DFT results

crystal & space group & system & method & result \\
\hline
GeSiO4 & No. 65 & +2.4% uniaxial deformation along [001] & PBEsol & longest Ge–neighbour distance in the first coordination sphere 1.907 Å; average lateral strain -0.747 % \\
Ge3Si5 & Cm & at 8 GPa & r2SCAN & longest Ge–neighbour distance in the first coordination sphere 2.380 Å; volume change -7.367 % \\